Simulation summary

aqueous half-reaction [VOF3(H2O)2] + H⁺ + e⁻ ⇌ [VF3(OH)(H2O)2] | r²SCAN-D4/SMD//B3LYP-D4 with no outer waters (remark: the same calculation in ωB97M-V/SMD missed its lab check; the method's mean absolute error on like measurements is 0.26 V) | standard-state reduction potential referenced to SHE 0.29 V
aqueous half-reaction [Cu(C3H4N2)2(H2O)3]²⁺ + e⁻ ⇌ [Cu(C3H4N2)2]⁺ + 3 H2O, ligand, in any protonation state: imidazole | r²SCAN-D4/SMD//B3LYP-D4 with 12 explicit outer waters (remark: the method's mean absolute error on like measurements is 0.30 V) | standard-state reduction potential referenced to SHE 0.14 V
the aqueous half-reaction [Ru(C2H3O2)(H2O)5]²⁺ + e⁻ ⇌ [Ru(C2H3O2)(H2O)5]⁺, ligand, in any protonation state: acetate | ωB97M-V/SMD//B3LYP-D4 with 12 explicit outer waters (remark: the method's mean absolute error on like measurements is 0.19 V; a structure keeps a stray imaginary mode) | standard-state reduction potential referenced to SHE 0.16 V
the aqueous half-reaction [Cu(NO2)(H2O)5]⁺ + e⁻ ⇌ [Cu(NO2)(H2O)3] + 2 H2O, ligand, in any protonation state: nitrite | ωB97M-V/SMD//B3LYP-D4 with 12 explicit outer waters (remark: the method's mean absolute error on like measurements is 0.19 V) | standard-state reduction potential referenced to SHE 0.16 V
aqueous half-reaction [MoOF3(H2O)2] + H⁺ + e⁻ ⇌ [MoF3(OH)(H2O)2] | ωB97M-V/SMD//B3LYP-D4 with no outer waters (remark: this method missed its lab check; the method's mean absolute error on like measurements is 0.49 V) | standard-state reduction potential referenced to SHE -0.16 V
aqueous half-reaction [Cu(C3H4N2)(H2O)5]²⁺ + e⁻ ⇌ [Cu(C3H4N2)(H2O)3]⁺ + 2 H2O, ligand, in any protonation state: pyrazole | ωB97M-V/SMD//B3LYP-D4 with no outer waters and a literature proton hydration energy (remark: this method missed its lab check; the method's mean absolute error on like measurements is 0.49 V) | standard-state reduction potential referenced to SHE 0.76 V
the aqueous half-reaction [As(HPO4)(OH)4]⁻ + 2 H⁺ + 2 e⁻ ⇌ [As(HPO4)(OH)2]⁻ + 2 H2O, ligand, in any protonation state: phosphate | ωB97M-V/SMD//B3LYP-D4 with 12 explicit outer waters plus a DLPNO-CCSD(T) correction found without them (remark: the method's mean absolute error on like measurements is 0.09 V) | standard-state reduction potential referenced to SHE 0.74 V
formation of [VOCl(H2O)4]⁺ by H⁺-coupled single-electron reduction of [VOCl(OH)(H2O)3]⁺ in water | r²SCAN-D4/SMD//B3LYP-D4 with no outer waters (remark: the same calculation in ωB97M-V/SMD missed its lab check; the method's mean absolute error on like measurements is 0.26 V) | standard-state reduction potential referenced to SHE 0.85 V
aqueous half-reaction [Pt(OH)2(H2O)4]²⁺ + 2 H⁺ + 2 e⁻ ⇌ [Pt(H2O)4]²⁺ + 2 H2O | r²SCAN-D4/SMD//B3LYP-D4 with 12 explicit outer waters (remark: the method's mean absolute error on like measurements is 0.30 V) | standard-state reduction potential referenced to SHE 0.72 V
reduction [PtCl3(OH)2(H2O)]⁻ + 2 H⁺ + 2 e⁻ → [PtCl3(H2O)]⁻ + 2 H2O in aqueous solution | ωB97M-V/SMD//B3LYP-D4 with no outer waters (remark: this method missed its lab check; the method's mean absolute error on like measurements is 0.49 V; a species may have a lower form) | standard-state reduction potential referenced to SHE 1.27 V
aqueous half-reaction [MoCl(OH)3(H2O)2] + H⁺ + e⁻ ⇌ [MoCl(OH)2(H2O)3] | ωB97M-V/SMD//B3LYP-D4 with 12 explicit outer waters (remark: the method's mean absolute error on like measurements is 0.19 V) | standard-state reduction potential referenced to SHE 0.01 V
aqueous half-reaction [MoCl3(OH)2(H2O)]⁻ + H⁺ + e⁻ ⇌ [MoCl3(OH)(H2O)2]⁻ | PBE0-D3(BJ)/SMD//B3LYP-D4 with no outer waters (remark: the same calculation in ωB97M-V/SMD missed its lab check; the method's mean absolute error on like measurements is 0.38 V) | standard-state reduction potential referenced to SHE -0.07 V
formation of [VOF(H2O)4]⁺ by H⁺-coupled single-electron reduction of [VOF(OH)(H2O)3]⁺ in water | r²SCAN-D4/SMD//B3LYP-D4 with no outer waters (remark: the same calculation in ωB97M-V/SMD missed its lab check; the method's mean absolute error on like measurements is 0.26 V) | standard-state reduction potential referenced to SHE 0.68 V
aqueous half-reaction [Co(NH3)6]³⁺ + e⁻ ⇌ [Co(NH3)6]²⁺ | PBE0-D3(BJ)/SMD//B3LYP-D4 with 12 explicit outer waters (remark: the method's mean absolute error on like measurements is 0.19 V; a structure keeps a stray imaginary mode) | standard-state reduction potential referenced to SHE 0.34 V
aqueous half-reaction [CrO2F3(OH)]²⁻ + 3 H⁺ + 3 e⁻ ⇌ [CrF3(OH)2(H2O)]²⁻ | ωB97M-V/SMD//B3LYP-D4 with 12 explicit outer waters (remark: the method's mean absolute error on like measurements is 0.19 V) | standard-state reduction potential referenced to SHE 2.01 V
aqueous half-reaction [SnF4(OH)2]²⁻ + 2 H⁺ + 2 e⁻ ⇌ [SnF4]²⁻ + 2 H2O | PBE0-D3(BJ)/SMD//B3LYP-D4 with no outer waters (remark: the same calculation in ωB97M-V/SMD missed its lab check; the method's mean absolute error on like measurements is 0.38 V) | standard-state reduction potential referenced to SHE -0.01 V